First-principles data

bare Co(0001), I atom (bonded to Hf, and to 3 Co of the surface) of intact adsorbed HfI4, coverage 1.19 per nm²
functional: r2SCAN ΔSCF on r2SCAN+rVV10 geometries
remark: its lab check passed, but had no case like this
E_B(I 3d5/2) (E_F = 0, calibrated to one experimental line): 620.02 eV

bare InP(110) following iodine adsorption, 5.4 × 10¹⁴ cm⁻² I added, cell area 1.47 nm²
functional: r2SCAN+rVV10
remark: a rebuilt layer, which a real surface needn't reach
mean Bader charge before the modification, lifted surface In bonded to 2 I of the added atoms: 0.87 e
mean Bader charge of lifted surface In bonded to 2 I from the added atoms, after modification: 1.00 e
average length on the unmodified surface of the back bonds to P that stay intact, for surface In later lifted and bonded to 2 added I: 2.509 angstrom
mean d(In–P) of intact back bonds after modification (lifted surface In bearing 2 added I): 2.670 angstrom

Ru(dmbd)(CO)3 adsorbed on Al-terminated RuAl(100) precovered with 1.2 dmbd per nm², 1.61 nm² cell, dmbd: 2,3-dimethylbutadiene
functional: optB88-vdW//rev-vdW-DF2
remark: the same calculation in rev-vdW-DF2 missed its lab check on clean surfaces; it binds differently on the clean surface
ΔE_ads relative to the clean surface (positive = weaker adsorption): -0.15 eV

the reaction N2O* → NO* + N* on Rh(111) precovered with 1.9 acac per nm², 1.57 nm² cell, acac: acetylacetonate
functional: r2SCAN+rVV10//rev-vdW-DF2
remark: not checked against measurements; the slab's lower magnetic state isn't used
energy of reaction with all species adsorbed separately: -2.08 eV

HfO2 (monoclinic, (001) orientation) on SiO2 (amorphous), Hf atom (bonded to 5 O at 2.07 to 2.31 Å and 1 Hf at 3.16 Å; 1.8 Å from the defect's centre; 1.6 Å into the monoclinic HfO2 from the interface) at an O vacancy (charge -1; spin moment 1 μB; 0.8 Å into the monoclinic HfO2 from the interface) in a stack
functional: PBEsol ΔSCF on HSE06 geometries
remark: atoms' shifts narrowly missed their lab check; one small model of the interface; the mean of any spin-split line; the frozen core made Hf's shifts 21% too large in test molecules
change in the same atom's Hf 4f binding energy on introducing the defect: -1.14 eV

parallel bilayer of CdI2-type ZnI2 sliding from AbC AbC to AbC BcA stacking, site letters run upward through the stack, cations lowercase and anions uppercase
functional: r2SCAN+rVV10
remark: not checked against measurements
interlayer binding energy in AbC AbC stacking: 12.69 meV Å⁻²

HNMe2 adsorbed on Pt(111), with a quarter layer of O in fcc hollows (2×2), coverage 0.94 per nm², intact
functional: rev-vdW-DF2
remark: not checked against measurements
E_ads (negative for stable adsorption): -1.37 eV

trimolybdenum silicide (Mo3Si) (space group Pm-3n, cubic), Rh in solid solution, element-rich limits at μ_i = μ_i(pure element) or where a vacancy formation energy reaches zero, other compounds neglected
functional: PBEsol on r2SCAN geometries
remark: not checked against measurements
equilibrium activation energy for diffusion by the interstitial mechanism, relative to its most stable site (Mo-rich limit): 7.00 eV
equilibrium activation energy for diffusion by the interstitial mechanism, relative to its most stable site (Si-rich limit): 6.71 eV

amorphous In-Ga-Zn oxide (In:Ga:Zn = 1:3:6), O atom (bonded to 1 In and 2 Zn; 2.74 Å from the defect) at an O vacancy (charge +2; the missing O was bonded to 4 Zn; nearest metals Zn at 2.1 Å, Zn at 2.6 Å, Zn at 2.8 Å, Zn at 2.9 Å and Ga at 3.5 Å)
functional: r2SCAN
remark: such values missed their lab check; a learned potential made the glass
¹⁷O quadrupolar coupling constant C_Q: 4.35 MHz
quadrupole asymmetry parameter η: 0.35

unsupported ultrathin film of rutile-phase GeO2 (P42/mnm) consisting of 6 cation planes parallel to (100), 2×2 slab model with a 51 Å² cross section, 3 H2O added to each of its two faces
functional: r2SCAN+rVV10
remark: not checked against measurements
(d_1,2 − d_bulk)/d_bulk for cation planes numbered from the surface (mean over both sides of the slab): 0.6 %
(d_2,3 − d_bulk)/d_bulk for cation planes numbered from the surface (mean over both sides of the slab): 0.3 %
(d_3,4 − d_bulk)/d_bulk for cation planes numbered from the surface (mean over both sides of the slab): 0.2 %

diffusion of the pair of substitutional Cu and a vacancy on N sites along the Σ13 (510)[001] symmetric tilt grain boundary in rock-salt TiN
functional: RPBE
remark: not checked against measurements; a path might leave an antisite behind
migration energy along [1-50]: 5.17 eV
migration barrier along the easiest direction, referenced to bulk: -0.02 eV
migration barrier in the easiest direction minus the bulk's, plus the segregation energy: -3.72 eV

B on Si's site with added H near the interface of Si4O5N2 on Si(001), 1.1 Å into the Si from interface 1
functional: TASK
remark: one site in one model; shallow levels aren't counted
most stable charge state over the full Si bandgap: 0.00 e

intermediate of H3PO4-mediated Ti-N bond scission in Ti(OH)3-NH2 (cluster model of the surface oxide on Ti nitride) in water, 3 further explicit waters, etchant at 1 mol/L, a path on which the metal first binds the new group; at this point: with the bond whole and a new group other than water on the metal
functional: B3LYP-D4/C-PCM
Ti–N_LG distance (LG: leaving group): 2.231 angstrom

c-elemental silicon, Se-As pair (Se_Si–As_Si), most stable configuration of each charge state
functional: DD-r2SCAN
relaxation volume of the defect with charge +1, electron chemical potential at the VBM: 8.8 Å3
relaxation volume in charge state +1 with the Fermi level at the conduction band minimum: 6.1 Å3
sensitivity of the defect formation energy to biaxial tensile strain in the (001) plane, charge state +1, electron chemical potential at the VBM: -69 meV/%
strain sensitivity of the defect formation energy under [110] uniaxial tensile stress, signed minimum over orientations (q = +1, Fermi level at VBM): -82 meV/%
upper limit over orientations of the formation energy vs. tensile strain slope, uniaxial stress along [110], charge +1, Fermi energy at the valence band edge: 18 meV/%

amorphous oxide of In and Zn in the atomic ratio 2:1, In atom (bonded to 6 O; 3.34 Å from the defect) at interstitial H (charge -1; as H on metal; nearest metals In at 1.7 Å, Zn at 1.8 Å, In at 2.1 Å, In at 3.3 Å and In at 3.4 Å)
functional: HSE06 on r2SCAN geometries
remark: such values missed their lab check, which had only other elements; a learned potential made the glass; usually not the lowest form at this charge
C_Q(¹¹⁵In): 169 MHz

bare TiSi2 (001) substrate (C54 phase), F atom (bonded to Ti of the surface) of reacted SiMe3F (split into C3H9Si (on Si and Ti) and F (on Ti)), coverage = 0.64/nm2
functional: RPBE ΔSCF on r2SCAN+rVV10 geometries
remark: its lab check passed, but had no case like this; the thin slab distorts; the surface is metastable, as it has a lower form; other products may be lower
E_B(F 1s) (E_F = 0, calibrated to one experimental line): 683.78 eV

CH3 adsorbed on Al-terminated Al3Ti(110) precovered with 17.1 Al per nm², 1.4 nm² cell
functional: rev-vdW-DF2
nearest surface Al distance from adsorbate C: 2.00 angstrom
intramolecular C–H bond length of the adsorbed species: 1.10 angstrom

Si–O bond cleavage in SiF3-OSi(OH)3 (a cluster model of SiO2) by HF in aqueous solution, no further explicit waters, etchant at 1 mol/L, associative path
functional: ωB97M-V/SMD//B3LYP-D4
remark: this method missed its lab check; no saddle was found, so a constrained structure stands in for it
electronic energy ΔE of the second TS (rupture of the Si–O bond) measured from the separated reactants: -20.8 kJ mol⁻¹

InAl3P4 (space group P-43m, cubic), In-site vanadium, ordered structure, atoms exchanged with the bulk elements
functional: rev-vdW-DF2 with HSE06 band edges
remark: not checked against measurements
formation energy for E_F in the middle of the band gap: 0.73 eV
most stable charge state with the Fermi level at midgap: 0.00 e

TaI5 adsorbed on Cl-precovered (7.9 nm⁻²) Si-terminated TaSi2(10-12), A = 1.53 nm²
functional: rev-vdW-DF2
remark: the surface itself rearranges; the layer rearranges into a lower form than its reference; an adsorbed state may be short-lived; may include a further rebuilding of the surface
longest Ta–I bond in the adsorbed species: 2.72 angstrom

monoclinic gallia, Ga-site Cd (Cd_Ga), charge +1, spin 1, on the Ga site with 6 O at a mean 2.00 Å, about Cs symmetry, nucleus: O with 3 Ga at 1.88 to 2.04 Å and 1 Cd at 2.20 Å, 2.78 Å from the atom with the most spin, mean of 2 alike
functional: HSE06
¹⁷O isotropic hyperfine coupling constant: -9.27 MHz
¹⁷O dipolar hyperfine coupling T (A∥ = a_iso + 2T): -9.16 MHz
¹⁷O NQCC: -2.11 MHz
η: 0.16
integrated spin magnetization in the atom's Voronoi volume: 0.105 electrons
atomic s spin population ρ_s (PAW sphere): 0.003 electrons

anatase titania (space group I41/amd, tetragonal), Ti-site Y (Y_Ti), charge 0, spin 1/2, about C2v symmetry, nucleus: Y with 6 O at 2.12 to 2.33 Å, part of the defect, 2.33 Å from the atom with the most spin
functional: DD-PBE0 on HSE06 geometries
remark: a lower, rearranged state exists; the isotropic part lacks core polarization
⁸⁹Y isotropic hyperfine coupling constant: 4.38 MHz
anisotropic ⁸⁹Y hyperfine parameter b (A∥ = a + 2b): -0.50 MHz

amorphous oxide of Ga and Zn in the atomic ratio 1:5, Zn atom (neighbours O at 1.95, 1.98, 1.99 and 2.09 Å; nearest metal Zn at 2.81 Å; 2.42 Å from the defect) at interstitial H (charge +1; as a hydroxyl; nearest metals Zn at 2.4 Å, Zn at 2.5 Å, Zn at 2.5 Å, Zn at 2.6 Å and Zn at 2.6 Å)
functional: r2SCAN
remark: such values missed their lab check; a learned potential made the glass
QCC C_Q for Zn-67: 23.3 MHz
quadrupole asymmetry parameter η: 0.50

Al(CH3)2 adsorbate on the Al3Sc(111) slab with mixed Al–Sc termination and a pre-existing I adlayer of 5.2 atoms/nm², A = 1.16 nm²
functional: rev-vdW-DF2
remark: the layer rearranges into a higher form than its reference, and a lower one may exist
q_Bader(ads): 0.18 e
work function change upon adsorption, ΔΦ: -0.09 eV
highest harmonic vibrational frequency of the adsorbate: 3028 cm^-1

Hacac adsorbed on Al-terminated Ni2Al3(10-11), Hacac: acetylacetone (enol)
functional: detailed balance with unit sticking on optB88-vdW//rev-vdW-DF2
remark: the same calculation in rev-vdW-DF2 missed its lab check on binding energies
log10 k_des (s⁻¹) at 200 °C: -11.6
log10 k_des (s⁻¹) at 300 °C: -6.2
log10 k_des (s⁻¹) at 400 °C: -2.4

gaseous In2(C8H18As)2(Et)4 in the saturated vapor over solid In2(C8H18As)2(Et)4 (C8H18As has SMILES CC(C)(C)[As-]C(C)(C)C), molecular crystal, SG P2/c, 2 f.u./primitive cell
functional: r2SCAN+rVV10//rev-vdW-DF2
remark: the same calculation in rev-vdW-DF2 missed its lab check on differences between like compounds; melting and decomposition are ignored
mole fraction at the temperature giving a vapor pressure of 1 Torr: 0.97

tetragonal P42/nmc HfO2 with Ca substituting 6.25% of the cation sites and charge-compensating vacancies on 3.12% of the O sites, coherent with the (111) plane of the polar phase at 0% biaxial strain, in its own most stable orientation, one SQS supercell (Hf30Ca2O62)
functional: HSE06 on r2SCAN+rVV10 geometries
remark: the same calculation in r2SCAN+rVV10 missed its lab check; the tetragonal cell is distorted, and is tetragonal only on average
energy relative to the polar orthorhombic Pca2_1 film: -15.3 meV per formula unit

pristine (10-10) surface of wurtzite ZnO, ordered monolayer of the thiol C11H24S (R-SH → RS* + H*, R = undecyl, H* on a surface anion), molecular coverage 2.98 nm⁻², 1 per periodic cell
functional: BEEF-vdW on rev-vdW-DF2 geometries
remark: not checked against measurements
reaction energy per molecule relative to the uncoated surface and gas-phase molecules (negative = favorable): -2.37 eV

Re migration along the hcp Ru (10-11)[1-210] symmetric tilt GB
functional: PBEsol
remark: the same calculation in r2SCAN missed its lab check
relative stability of substitutional Re (energy above the lowest-energy Re state there): 0.00 eV
energy of the Re_Ru–V_Ru pair relative to the most stable Re state there: 2.17 eV

ZnF2(110) surface with one added formula unit of ZnF2, ligand transfer F* + SiHCl(CH3)2 → Cl* + SiHF(CH3)2, which hands Cl to the added Zn atom (originally bonded to 5 F), cell area 1.65 nm²
functional: transition-state theory on rev-vdW-DF2//r2SCAN+rVV10
remark: r2SCAN+rVV10 missed its lab check on barriers
log10 of the unimolecular rate constant in s⁻¹ at 150 °C, adsorbed state to transition state: 6.4
log10 of the unimolecular rate constant in s⁻¹ at 250 °C, adsorbed state to transition state: 7.6
log10 of the unimolecular rate constant in s⁻¹ at 350 °C, adsorbed state to transition state: 8.5

a free-standing (001) film of 6 cation layers cut from monoclinic (P21/c) HfO2, 2×1 cell, bare, doped with 1 Y for Hf and 1 interstitial H per 53 Å² cell, dopants in the middle layers
functional: r2SCAN+rVV10
remark: not checked against measurements
average bond-vector distortion on doping, cation layer 1 from the surface, two-face average: 0.02 angstrom
average bond-vector distortion on doping, cation layer 2 from the surface, two-face average: 0.04 angstrom
average bond-vector distortion on doping, cation layer 3 from the surface, two-face average: 0.08 angstrom

reaction NiCp2(g) + 10 HCOOH(g) → Ni(s) + 20 CO(g) + 15 H2(g)
functional: optB88-vdW//rev-vdW-DF2
remark: this method missed its lab check, putting depositions too far uphill
ΔE_elec of reaction: 20.71 eV
Gibbs free energy of reaction at 200 °C and 1 bar partial pressure of each gas: 0.87 eV
Gibbs free energy of reaction at 300 °C and 1 bar partial pressure of each gas: -2.45 eV
Gibbs free energy of reaction at 400 °C and 1 bar partial pressure of each gas: -5.78 eV